DFT results

With r2SCAN+rVV10, we obtain for HCl adsorbed on bare rutile SnO2(110) (coverage 0.78 per nm², reacted: split into Cl (on Sn) and H (on O), 1 Cl-H bond opened) a shortest bond from adsorbate Cl to surface Sn of 2.40 angstrom, a shortest bond from adsorbate H to surface O of 0.98 angstrom and an O-H(surf)···Cl hydrogen bond length (shortest, H···Cl) of 2.35 angstrom.